Q: What does DFT-PBEsol give for TiPdSi2 [Pmc21] (ε_[001] = -1.2%, uniaxial)?
A: The density of states within about 0.2 eV of the Fermi energy is 0.425 states/eV per atom, the strain energy Es is 0.598 meV per atom and the uniaxial tensile stress (negative in compression) is -1.171 GPa.

Task: estimate the WC result for a sheet of ZrSeTe (on the lattice of MoSeTe).
Answer: density of states within about 0.2 eV of the Fermi energy 1.006 states/eV per atom

Q: What does DFT-PBE give for SmPd2Ga2 [I4/mmm]?
A: The density of states within about 0.2 eV of the Fermi energy is 1.990 states/eV per atom, the degree of spin polarisation around EF is 68.23 % and the largest on-site spin moment is 5.449 μB.

Q: What does RPBE give for BaPtPb [P-6m2]?
A: The density of states within about 0.2 eV of the Fermi energy is 0.630 states/eV per atom and the mean Fermi speed is 5.543 10⁵ m/s.

Q: What does DFT-PBEsol give for Fe5Co2Ni3 [P2/m] (-2% uniaxial strain along [010])?
A: The density of states within about 0.2 eV of the Fermi energy is 0.989 states/eV per atom, the degree of spin polarisation around EF is -33.75 %, the largest on-site spin moment is 2.454 μB, the strain energy Es is 2.953 meV per atom and the uniaxial tensile stress (negative in compression) is -4.480 GPa.

Task: estimate the WC result for Si2CGe [Pm] (+2.4% uniaxial strain along [001]).
Answer: density of states within about 0.2 eV of the Fermi energy 0.118 states/eV per atom

Q: What does DFT-PBE give for WSiC2 [P63mc] (+3% uniaxial strain along [11-20], other dimensions held)?
A: The density of states within about 0.2 eV of the Fermi energy is 0.344 states/eV per atom, the strain energy Es is 11.79 meV per atom and the uniaxial tensile stress (negative in compression) is 11.18 GPa.

Q: What does DFT (LDA) give for Sn [Ia-3]?
A: The density of states within about 0.2 eV of the Fermi energy is 0.286 states/eV per atom.

Q: What does DFT-PBEsol give for SrSnBi2 [I4/mmm] (ε_[110] = -0.8%, uniaxial)?
A: The density of states within about 0.2 eV of the Fermi energy is 0.592 states/eV per atom, the strain energy Es is 0.230 meV per atom and the uniaxial tensile stress (negative in compression) is -0.402 GPa.

Q: What does vdW-DF-C09 give for TiN [P63/mmc]?
A: The density of states within about 0.2 eV of the Fermi energy is 0.360 states/eV per atom.

Q: What does LAK give for PdIr3Ge4 [Pm] (on the lattice of PdNi3Ge4)?
A: The density of states within about 0.2 eV of the Fermi energy is 0.309 states/eV per atom.

Q: What does DFT (LDA) give for Cd5Sn [R32]?
A: The density of states within about 0.2 eV of the Fermi energy is 0.399 states/eV per atom.

Task: estimate the DFT-PBE result for LaAl2Ge2 [P-3m1] (-1.5% (0001) biaxial strain).
Answer: density of states within about 0.2 eV of the Fermi energy 0.381 states/eV per atom, strain energy Es 3.330 meV per atom and direction-averaged in-plane stress σip (positive for tension) -1.555 GPa

Q: What does PW91+U give for CdFeO2 [P4/mmm]?
A: The density of states within about 0.2 eV of the Fermi energy is 0.071 states/eV per atom, the degree of spin polarisation around EF is 63.01 % and the largest on-site spin moment is 3.703 μB.

Q: What does DFT-PBE give for ordered TiSi0.5Ge0.5 [P2/m] (+1.5% (001) biaxial strain)?
A: The density of states within about 0.2 eV of the Fermi energy is 0.563 states/eV per atom, the strain energy Es is 4.550 meV per atom and the direction-averaged in-plane stress σip (positive for tension) is 3.011 GPa.

Task: estimate the DFT-PBEsol result for KBiNb2O6 [Pmm2].
Answer: density of states within about 0.2 eV of the Fermi energy 0.360 states/eV per atom

Q: What does SCAN give for Hf2Nb2TiC5 [I4mm] (under 2 GPa pressure)?
A: The density of states within about 0.2 eV of the Fermi energy is 0.255 states/eV per atom.

Q: What does vdW-DF-cx give for FeNiBr4 [C2/m]?
A: The density of states within about 0.2 eV of the Fermi energy is 0.785 states/eV per atom, the degree of spin polarisation around EF is -99.99 % and the largest on-site spin moment is 3.585 μB.

Task: estimate the DFT-PBEsol result for Pb2TiNbO6 [P4/mmm] (under 10 GPa pressure).
Answer: density of states within about 0.2 eV of the Fermi energy 0.220 states/eV per atom

Task: estimate the revPBE result for rock-salt VN.
Answer: density of states within about 0.2 eV of the Fermi energy 0.877 states/eV per atom and mean Fermi speed 4.160 10⁵ m/s

Task: estimate the DFT-PBE result for HfSnSe4 [R-3m].
Answer: density of states within about 0.2 eV of the Fermi energy 0.371 states/eV per atom

Q: What does WC give for CoPt2NiSi4 [Pm] (-3% (010) biaxial strain) (remark: doubtful: the average over energy may be far from the value at the Fermi level itself, and can even change the other way)?
A: The density of states within about 0.2 eV of the Fermi energy is 0.286 states/eV per atom.

Task: estimate the DFT (LDA) result for BaSrZrNbO6 [P4mm].
Answer: density of states within about 0.2 eV of the Fermi energy 0.201 states/eV per atom

Task: estimate the DFT-PBEsol result for HgCuSTe [P3m1].
Answer: density of states within about 0.2 eV of the Fermi energy 0.430 states/eV per atom and mean Fermi speed 4.722 10⁵ m/s

Task: estimate the DFT-PBE result for TiWN2 [P4/mmm] (with the lattice vectors of TiNbN2).
Answer: density of states within about 0.2 eV of the Fermi energy 0.539 states/eV per atom

Q: What does DFT-r2SCAN give for AgCuSnSe3 [Cm] (ε_[100] = +1.5%, uniaxial) (remark: doubtful)?
A: The density of states within about 0.2 eV of the Fermi energy is 0.048 states/eV per atom.

Q: What does DFT-PBE give for ThCr2Si2-type BaCo2As2 [I4/mmm]?
A: The density of states within about 0.2 eV of the Fermi energy is 0.734 states/eV per atom, the degree of spin polarisation around EF is 29.26 % and the largest on-site spin moment is 0.488 μB.

Q: What does PBEsol+SOC give for ThPt2Ge2 [I4/mmm]?
A: The density of states within about 0.2 eV of the Fermi energy is 0.489 states/eV per atom.

Task: estimate the DFT-PBE result for B2 TiCu (remark: doubtful).
Answer: density of states within about 0.2 eV of the Fermi energy 0.766 states/eV per atom and degree of spin polarisation around EF -4.45 %

Q: What does DFT-PBEsol give for VNbO4 [Cmmm] (+0.5% (001) biaxial strain)?
A: The density of states within about 0.2 eV of the Fermi energy is 0.535 states/eV per atom, the degree of spin polarisation around EF is 82.23 %, the largest on-site spin moment is 1.477 μB, the strain energy Es is 0.537 meV per atom and the direction-averaged in-plane stress σip (positive for tension) is 1.868 GPa.

Task: estimate the DFT-PBEsol result for PbSn [R-3m] (+3% biaxial strain in the (10-10) plane).
Answer: density of states within about 0.2 eV of the Fermi energy 0.527 states/eV per atom, mean Fermi speed 12.96 10⁵ m/s and direction-averaged in-plane stress σip (positive for tension) 1.009 GPa

Q: What does DFT-r2SCAN give for a free-standing 2D crystal of SnTaS2Te2?
A: The density of states within about 0.2 eV of the Fermi energy is 0.310 states/eV per atom.